Computed values

Co₅Ga₆ in Immm, No. 71
functional: r2SCAN
modulus of elasticity in shear: 79 GPa
tensile modulus: 202 GPa

cobalt sulfarsenide in P2₁3, No. 198
functional: r2SCAN+rVV10
enthalpy of formation: -0.51 eV/atom

Fe₄Ir in I4/m, No. 87
functional: r2SCAN+rVV10
magnetization M: 2.39 μ_B/atom

MgGeAs2 in I-42d
functional: r2SCAN+rVV10
r2SCAN Boltzmann-transport lattice thermal conductivity κl along the best-conducting direction at 300 K: 15.89 W m-1 K-1